Calculations on K3TaTe4 (No. 62) with r2SCAN+rVV10 yield a cell volume per atom of 38.6 Å^3/atom.